Formula & Space group & Case & observed & Functional & Theoretical band-gap energy [eV] \\
\hline
TiTaGaC & #164 & +3% biaxial strain in the (0001) plane & - & HISS & 0.00 \\
ZnIn$_2$Se$_4$ (zinc indium selenide) & #227 & - & ZnIn2Se4 (defect chalcopyrite, I-4): band gap 1.82 eV (photoelectric) & HSE06 & 1.17 \\
HfAgNiAl & P63mc & on the lattice of HfPdNiAl & - & HSE12s & 0.00 \\
In$_3$B$_2$As$_5$ & #160 & - & - & HSE06 & 0.00 \\
TiTaAu & P4/nmm & - & - & PBEsol+DMFT & 0.00 \\
CsInS2 & R-3m & - & - & DD-PBE0 & 3.09 \\
NaBi$_2$TaO$_6$ & #146 & +1.5% biaxial strain in the (10-10) plane & - & HSE06 & 4.19 \\
Cs3AuI2 & I4/mmm & on the lattice of Rb3AuI2 & - & PBEsol & 2.64 \\
Hf2ZrSnSe8 & P3m1 & +3.6% shear strain between [11-20] and [0001] & - & r²SCAN+D3(BJ) & 0.63 \\
Pt$_3$Pd$_3$Ge$_2$Si & #174 & - & - & PBEsol+DMFT & 0.00 \\
Pb$_3$GeO$_8$ & #148 & - & - & HISS+SOC & 0.93 \\
ordered BeSn$_{0.5}$Si$_{0.5}$As$_2$ & #82 & +1.6% biaxial strain in the (110) plane, other dimensions held & - & HISS & 1.60 \\
Co$_3$V$_2$O$_8$ (cobalt(II) orthovanadate) & #2 & - & - & PBEsol+DMFT & 2.52 \\
MoSbAs & #12 & - & - & HSE06 & 0.00 \\
RbInGeBr$_6$ & #149 & - & - & DD-RSH-CAM & 4.32 \\
K$_2$PtBr$_4$ (potassium bromoplatinite) & #123 & - & - & rVV10 & 1.28 \\
ordered Hf$_{0.5}$Zr$_{0.5}$S$_{1.5}$Te$_{0.5}$ & #156 & +0.75% biaxial strain in the (0001) plane & - & OFR2 & 0.00 \\
In2Al3As3P2 & R3m & - & - & AM05 & 1.25 \\
LaScPd$_2$ & #123 & - & - & HSE06 & 0.00 \\
ordered K$_2$Se$_{0.5}$Te$_{0.5}$ & #166 & on the lattice of Rb4SeTe & - & r²SCAN+D3(BJ) & 2.19 \\
CsInBr3 & Imm2 & -3% biaxial strain in the (001) plane & - & HSE06 & 3.58 \\
Sr$_2$TaNbO$_7$ & #8 & -1.5% biaxial strain in the (001) plane & - & B1WC & 5.69 \\
MgSiF6 & Fm-3m & - & - & HSE06 & 10.00 \\
NaAlSnO4 & I-4 & - & - & HSEsol & 4.68 \\